[r2SCAN+rVV10] monoclinic TaMoReSe6 (Cm), two-dimensional structure, 1L nanosheet: ionization energy = 5.34 eV
[HSE06 hybrid DFT] tetragonal Cu2SiSe4 (I-42m), (101)-oriented surface, 4.7 Å thick: work function = 6.06 eV